SOGGA run on RuWO4 (I41md) finished: volume = 10.8 Å³ per atom